Crystal & Symmetry & System & Theory & Calculated E$_{gap}$ [eV] \\
\hline
Rb2NbSeCl5 & I4mm & at 4 GPa & HLE16 & 1.50 \\